Computed values

## rock-salt MgS, magnesium vacancy hopping, q=-2
r2SCAN results
remark: not checked against measurements
migration barrier for a nearest-neighbor hop of 3.68 Å: 1.22 eV

## tetragonal TiSrO$_3$, Co$_\text{i}$ diffusion, q=+3, unpaired electrons: 2
HSE06 results
remark: If the spin changes on the way, to 4 unpaired electrons, the barrier in HSE06 could be as low as 1.76 eV
energy barrier for three-dimensional migration: 1.89 eV

## cubic AlLaO$_3$ [Pm-3m], lanthanum vacancy hopping, ion charge: 3, path: the easiest
HSE06 on a learned potential's paths results
diffusion barrier: 4.70 eV

## corundum Al$_2$O$_3$, diffusion of the Sn$_\text{Al}$-Vac$_\text{Al}$ complex, q=-2
HSE06 results
remark: 1 of the search's elastic bands or relaxations gave no result, which could hide a lower path; this method missed its lab check
(0 0 1) in-plane migration barrier: 2.36 eV